Compound	Space group	Theory	per-axis RMS thermal displacement of V atoms at 298 K from HSE06 [Å]	Mean vibration frequency ⟨ω⟩ of vanadium atoms at the HSE06 level [cm-1]
YVO3	Pnma	harmonic phonons in HSE06 (with PBEsol+U's Born charges)	0.056	314